Calculated properties

binary-encounter-Bethe (BEB) theory on Hartree-Fock orbitals with an ωB97M-V threshold predicts that gaseous PdCp2 (name: bis(cyclopentadienyl)palladium) (remark: not checked against measurements; a ground state's spin is unsure) has an electron-impact ionization rate coefficient (Maxwellian electrons, kT = 2 eV) of 2e-15 m³/s, an electron-impact ionization rate coefficient (Maxwellian electrons, kT = 3 eV) of 1e-14 m³/s, an electron-impact ionization rate coefficient (Maxwellian electrons, kT = 5 eV) of 4.7e-14 m³/s and an electron-impact ionization rate coefficient (Maxwellian electrons, kT = 10 eV) of 2e-13 m³/s.
DFT-HSE06 predicts that H interstitial defect in the vicinity of the orthorhombic Hf0.5Zr0.5O2(100)/a-SiO2 interface (on the a-SiO2 side, 1.8 Å from interface 1, bonds: 1 O at charge +1, 1 Si at charge -1) (remark: one site in one model; the H stays a proton, with its electrons on the stack's own atoms; this method missed its lab check) has an effective correlation energy U (charge 0) of -2.71 eV.